[TPSS] Mn2Au5 (space group C2/m), spins ferromagnetic: net magnetization = 1.25 μB/atom